Simulation summary

r2SCAN run on Al1 Cu5 Si1 (space group #8) finished: V/N = 11.9 Å3/atom